NiTa7 (space group No. 139), P = 4.5 GPa / MS-PBEl / near-Fermi-level density of states (DOS, window half-width ≈ 0.2 eV): 0.707 states/eV per atom
CdBeGe2P4 (space group No. 82) / PBEsol / average electron effective mass: 0.25 mₑ
AgAuBr5 (space group No. 12) / rev-vdW-DF2 / mean atomic volume: 31.7 A^3/atom
Ni3Fe7 (space group No. 12), +2% [001] uniaxial strain, lateral dimensions fixed / PBEsol / near-Fermi-level density of states (DOS, window half-width ≈ 0.2 eV): 1.145 states/eV per atom / spin polarisation of the electronic states near the Fermi level: -21.29 % / highest spin moment of any atom: 2.437 Bohr magnetons / E_strain: 3.043 meV per atom / uniaxial stress (tension positive): 4.727 GPa
SrGe3Te4 (space group No. 6), fixed BaGe3Te4 cell / r2SCAN-L / theoretical E_g (direct): 0.763 eV
InAsO4 (indium arsenate) (space group No. 14) / r2SCAN / mean atomic volume: 10.8 A^3/atom
In4Al3P6Sb (space group R3m) / PET-OMAD-S (machine-learned potential) / formation enthalpy: -0.27 eV/atom
In2PdLu6 (space group No. 189) / HSE06 (remark: doubtful: it includes the strain energy of another functional's geometry) / formation enthalpy: -0.52 eV/atom
BeK4AsP (space group No. 160) / PBEsol / formation enthalpy: -0.37 eV/atom
AsS (arsenic monosulfide) (space group No. 194), P = 4.5 GPa / PET-OMat-S (machine-learned potential) (remark: doubtful: it includes the strain energy of another functional's geometry) / enthalpy relative to the C2/c phase: 250.1 meV per atom
Bi3Ga3Au4 (space group No. 156) / AM05 / near-Fermi-level density of states (DOS, window half-width ≈ 0.2 eV): 0.386 states/eV per atom
NaBaHgBi (space group F-43m), +1.5% biaxial strain in the (111) plane, other dimensions held / GW (G₀W₀@r2SCAN) / theoretical E_g (direct): 1.208 eV
Ni4Zr2HfAs4 (space group No. 6) / SevenNet-l3i5 (machine-learned potential) / bulk modulus: 129 GPa
BeCd3S4 (space group I-42m) / HSE06 / theoretical E_g (direct): 2.723 eV / hole effective mass m_h* harmonically averaged over directions: 0.438 mₑ
FePdOTe (space group No. 59), up-down-up-down spin configuration / PBEsol / theoretical band gap E_g: 0.00 eV
Cu5NiCo (space group No. 8) / r2SCAN / total magnetic moment per atom: 0.26 μB/atom